rhombohedral SrTiO<sub>3</sub> (space group #160) was studied in PBEsol+U, where its total energy with respect to the P4mm structure equals 0.000 meV per atom.
Within LDA, perovskite MgGeO<sub>3</sub> (space group #62) (remark: doubtful: it includes the strain energy of another functional's geometry) is found to have a total energy with respect to the P4mm structure of -242.7 meV per atom.
Within PET-OMAD-S (machine-learned potential), cubic AgIn (space group #221) is found to have a total energy with respect to the P4mm structure of 33.13 meV per atom.